Computed values

PBE+rVV10L run on LiRh (P-6m2), ε_biax = -3% in the (0001) plane finished: cell volume per atom = 12.5 Å³ per atom
PBE run on RuRhAl2 (P2/m) finished: cell volume per atom = 13.5 Å³ per atom
PBEsol run on Mg3CoF8 (Cmmm) finished: net magnetization = 0.25 μB/atom
PET-OMAD-S (machine-learned potential) run on Sc5InN6 (Cmmm), ε_biax = +0.75% in the (100) plane finished: total energy per atom referenced to zero strain = 1.621 meV atom⁻¹, mean in-plane stress (negative in compression) = 3.013 GPa
MACE-MPA-0 (machine-learned potential) run on ScNbN2Cl2 (P-6m2) finished: E_f = -0.97 eV/atom
PBE run on FeCo3 (Pmm2) finished: DOS within ~0.2 eV of E_F = 1.103 states/eV per atom, mean Fermi velocity ⟨v_F⟩ = 2.237 10⁵ m/s, spin polarization near E_F = -52.49 %, maximum atom-resolved spin moment = 2.409 μB
PBE run on PdZnP4 (Pc), -3% [001] uniaxial strain, lateral dimensions fixed finished: calculated minimum vertical band gap = 0.806 eV
PBEsol run on SnSi3O8 (C2) finished: cell volume per atom = 15.6 Å³ per atom